First-principles data

* bare Cu(111) slab, surface Cu atom (bonded to 9 Cu, and to I of the adsorbate; level with the adsorbate-free surface's top heavy atom; one of 6 alike) beside reacted BI3 (split into BI (on Cu) and 2 × I (on Cu)), coverage 1.14 × 10¹⁴ cm⁻²: PBEsol ΔSCF on r2SCAN+rVV10 geometries (remark: its lab check passed, but had no case like this; other products may be lower) Cu 2p3/2 BE (vs. EF, one-point calibration to experiment) 932.69 eV, Cu 2p3/2 binding energy shift relative to the substrate peak -0.12 eV